Calculated properties

1. amorphous InGaZnO4 of low density (4.75 g/cm³), O atom (bonded to 2 In and 1 Ga; 3.64 Å from the defect) at an O vacancy holding two H (charge +2; as one H on metal and a hydroxyl; the missing O was bonded to 1 Ga and 2 Zn; nearest metals Ga at 1.8 Å, Zn at 2.5 Å, Zn at 2.8 Å, In at 3.1 Å and Ga at 3.7 Å): r2SCAN (remark: not checked against measurements; a learned potential made the glass; without the cell's charged background, about 0.2 eV higher per unit of positive charge; with the core hole its sign may differ) initial-state O 1s binding-energy shift (relative to its element's mean in the defect-free film) -0.49 eV, initial-state O 1s binding-energy shift (relative to the same atom without the defect) 0.01 eV